Calculated properties

Calculations on ceria (CeO2) (Fm-3m) (+1.5% biaxial strain in the (111) plane) with CHGNet 0.3.0+D3(BJ) (machine-learned potential) yield an energy difference ΔE with respect to the unstrained lattice of 3.449 meV per atom and a half-trace of the in-plane stress tensor (compression negative) of 2.730 GPa.
With DFT-PBEsol, we obtain for YGaAlN₃ (Cm, #8) ([001], [100] shear strain component = +1.5%) an energy difference ΔE with respect to the unstrained lattice of 0.803 meV per atom and a shearing stress (τ) of 1.342 GPa.